We ran r2SCAN+SOC on the neutral Mo vacancy in WMoN2 [Pmc21] (32-atom cell, chemical potentials of the pure elements) (remark: doubtful: it includes the strain energy of another functional's geometry) and found that its ΔEf is 0.38 eV.
When the neutral O interstitial in 2H-aluminum nitride (48-atom cell, chemical potentials of the pure elements) is calculated with r2SCAN meta-GGA, the ΔEf is 1.47 eV.
We ran DFT (PBE) on the neutral C vacancy (next to 4 Hf and 2 Zr) in HfZrC2 [P4/mmm] (32-atom cell, chemical potentials of the pure elements) and found that its ΔEf is 1.28 eV.
When a neutral Si-on-Co antisite defect in B20 cobalt monosilicide (32-site supercell, μ_Si at the Si-rich limit) is calculated with DFT (PBEsol), the ΔEf is 2.12 eV.
When the neutral Mo vacancy (site 1 of 2) in WMo3N4 [P-6m2] (32-atom cell, chemical potentials of the pure elements) is calculated with PET-MAD-S 1.6 (machine-learned potential), the ΔEf is 0.13 eV.
When the neutral B interstitial in W2MoN3 [P-6m2] ((0001) biaxial strain ε = +2%, 24-atom cell, relative to the pure elements) is calculated with r2SCAN+SOC (remark: doubtful: it includes the strain energy of another functional's geometry), the ΔEf is 1.46 eV.
When a neutral Si-on-Sn antisite defect in Mg2SnSiN4 [I-4] (32-atom cell, chemical potentials of the pure elements) is calculated with SevenNet-l3i5 (machine-learned potential), the ΔEf is -2.62 eV.
We ran DFT (PBE) on a neutral Sn interstitial in SnMoS4 [P-6m2] (24-atom cell, chemical potentials of the pure elements) (remark: doubtful: it includes the strain energy of another functional's geometry) and found that its ΔEf is 0.96 eV.
We ran DFT-LDA on a neutral P-on-As antisite defect in In4PAsSb2 [R3m] (32-atom cell, chemical potentials of the pure elements) (remark: doubtful: it includes the strain energy of another functional's geometry) and found that its ΔEf is 0.22 eV.
We ran PET-MAD-S 1.6 (machine-learned potential) on the neutral H interstitial in SnGe3 [R3m] (28-site supercell, μ_Sn at the Sn-rich limit) and found that its ΔEf is 0.88 eV.
When the neutral Ti vacancy in Ti2CSn MAX phase (32-atom cell, chemical potentials of the pure elements) is calculated with MACE-MPA-0 (machine-learned potential), the ΔEf is 4.02 eV.
We ran r2SCAN meta-GGA on the neutral Ta vacancy in WTaS4 [P-6m2] (24-atom cell, chemical potentials of the pure elements) (remark: doubtful: it includes the strain energy of another functional's geometry) and found that its ΔEf is 5.61 eV.
When the neutral Ti vacancy in HfZr2Ti2N5 [C2/m] (30-atom cell, chemical potentials of the pure elements) is calculated with DFT (PBEsol), the ΔEf is 3.00 eV.
We ran DFT (PBE) on the neutral S vacancy (next to 3 Cd and 1 Zn) in CdZn2S3 [P3m1] (24-atom cell, chemical potentials of the pure elements) and found that its ΔEf is 2.03 eV.
When a neutral Cs vacancy in Cs2SiAs2 [Ibam] (30-atom cell, from the pure elements) is calculated with MACE-MPA-0+D3(BJ) (machine-learned potential), the ΔEf is 1.43 eV.
When the neutral Nb vacancy in TaNbN2 [P-6m2] (36-atom cell, chemical potentials of the pure elements) is calculated with DFT (PBE), the ΔEf is 3.46 eV.